## ZnTe (space group R3m)
TM results
hole mass (harmonic mean over directions): 0.264 m_e
experiment: ZnTe (zincblende, F-43m): hole mass = 0.6 m_e

## Sc3Ni2Ag (space group P4/mmm), at the lattice parameters of Sc3Pd2Ag
GGA-PBEsol results
elastic constant C33: 114.7 GPa
elastic constant C44: 33.01 GPa
Poisson's ratio (Hill average): 0.296
longitudinal speed of sound in a polycrystal: 4.627 km/s
transverse speed of sound in a polycrystal: 2.489 km/s
elastic Debye temperature: 315.2 K

## MgTaCo2 (space group Fm-3m), at the lattice parameters of MgTaRu2
HSE results
remark: doubtful: the cells may be in different spin or electronic states, so their differences needn't come from the stated change
density of states within about 0.2 eV of the Fermi level: 0.530 states/eV per atom
spin polarisation near the Fermi level: 4.80 %

## Hf2VWC4 (space group C2/m)
GGA-PBEsol results
formation energy: -0.63 eV/atom

## HfH2Te2 (space group C2/m)
r²SCAN results
remark: doubtful: it includes the strain energy of another functional's geometry
formation energy: -0.58 eV/atom

## Hf4SnS3Se7 (space group P3m1)
r²SCAN+D3(BJ) results
volume: 24.4 Å³/atom

## Ti5Al2C3 MAX phase, +2% biaxial strain parallel to (11-20), zero out-of-plane strain
SevenNet-l3i5 (machine-learned potential) results
energy relative to the unstrained cell: 11.30 meV/atom
mean in-plane stress, positive in tension: 6.532 GPa

## Ti3Nb3Pb2 (space group R32)
GGA-PBEsol results
volume: 18.3 Å³/atom

## NaZnCdInS4 (space group P1), P1 ordering, 80% unlike pairs
MACE-MPA-0 (machine-learned potential) results
volume: 25.0 Å³/atom

## Cd3Zn3S2Se4 (space group P3m1)
N12 results
mean electron effective mass: 0.11 m_e

## Ni2AgSn (space group Amm2)
r²SCAN results
lattice constant a: 4.369 Å
lattice constant b: 5.432 Å
lattice constant c: 9.830 Å
density: 9.791 g/cm³
mean distance to the nearest neighbour: 2.635 Å

## Cd2Zn2S3Se (space group P3m1), at the lattice parameters of Mg2Zn2S3Se
GGA-PBEsol results
remark: doubtful
static dielectric constant: 9.2